DFT results

HSE06 + SOC run on O7PbZr3 in P2_1/m, n-type carriers finished: S (300 K, doping 1e+18 cm⁻³) = -525 uV/K, S (300 K, doping 1e+19 cm⁻³) = -329 uV/K, S (300 K, doping 1e+20 cm⁻³) = -150 uV/K, S (300 K, doping 1e+21 cm⁻³) = -28 uV/K
DFT (r2SCAN) run on Rb2UO2Cl4·2H2O in P-1 finished: mean force-constant self-term for Rb = 31 N/m, mean force-constant self-term for U = 714 N/m, mean force-constant self-term for O = 413 N/m, mean force-constant self-term for H = 286 N/m, mean force-constant self-term for Cl = 53 N/m
r2SCAN+U run on schafarzikite-type MnO4Sb2 finished: single-axis rms displacement u_rms (Mn, 298 K) = 0.107 angstrom, single-axis rms displacement u_rms (Sb, 298 K) = 0.112 angstrom, single-axis rms displacement u_rms (O, 298 K) = 0.128 angstrom
DFT (r2SCAN) run on CrN2Zn in Pna2_1, T = 300 K finished: a-axis lattice thermal conductivity = 32 W/m-K, κL along b = 32 W/m-K, c-axis phonon thermal conductivity kph = 31 W/m-K